DFT results

the gas-phase protolysis SiI(OCH3)3 + HI → SiI2(OCH3)2 + CH3OH by transition-state theory with Eckart tunneling on PW6B95-D3(BJ)//ωB97X-D3(BJ) (remark: the same calculation in ωB97M-V missed its lab check on rates) => log₁₀ of the second-order rate constant (cm³ molecule⁻¹ s⁻¹) in the infinite-pressure limit at 100 °C -25.4, log₁₀ of the second-order rate constant (cm³ molecule⁻¹ s⁻¹) in the infinite-pressure limit at 200 °C -23.0, log₁₀ of the second-order rate constant (cm³ molecule⁻¹ s⁻¹) in the infinite-pressure limit at 300 °C -21.4, log₁₀ of the second-order rate constant (cm³ molecule⁻¹ s⁻¹) in the infinite-pressure limit at 400 °C -20.2
the gas-phase oxidative addition PtCl2(CO)2 + HBr → PtHBrCl2(CO)2 by transition-state theory with Eckart tunneling on PBE0-D3(BJ)//ωB97X-D3(BJ) (remark: the same calculation in ωB97M-V missed its lab check on rates; may be far slower at low pressure) => log₁₀ of the second-order rate constant (cm³ molecule⁻¹ s⁻¹) in the infinite-pressure limit at 100 °C -35.8, log₁₀ of the second-order rate constant (cm³ molecule⁻¹ s⁻¹) in the infinite-pressure limit at 200 °C -31.0, log₁₀ of the second-order rate constant (cm³ molecule⁻¹ s⁻¹) in the infinite-pressure limit at 300 °C -27.9, log₁₀ of the second-order rate constant (cm³ molecule⁻¹ s⁻¹) in the infinite-pressure limit at 400 °C -25.7